DFT results

Crystal  Symmetry  System  Method  Density of states within about 0.4 eV of the Fermi level [states/eV per atom]  Spin polarisation near the Fermi level [%]  Net spin moment of the cell [μB]  Largest spin moment on one atom [μB]
half-Heusler MnPtSn  F$\bar{4}$3m  zinc substitutional on manganese, 1 of 8 replaced  DFT (LDA)  0.561  -14.62  25.13  3.588